* gas-phase reaction Rh(iPr-amd)(CO)2 + NH3 → Rh(NH2)(CO)2 + HiPr-amd, iPr-amd: N,N'-diisopropylacetamidinato: transition-state theory on r2SCAN-D4//PBE0-D3(BJ) (remark: not checked against measurements; the saddle lies below the separated products; the barrier from the reactants' complex may be much higher) log10 of the rate per molecule in s⁻¹ under 100 Pa of the co-reactant (300 °C) -2.6, log10 of the rate per molecule in s⁻¹ under 100 Pa of the co-reactant (400 °C) -0.7